compound	symmetry	system	functional	lowest optical phonon frequency at Γ (imaginary shown as negative) [cm-1]
tetragonal V2In	I4/mmm	(001) biaxial strain, ε_∥ = -3%, ε_⊥ = 0	PET-MAD-S 1.6 (machine-learned potential)	188.0
tetragonal CuZn2Al	I-4m2	-	HSE06	125.6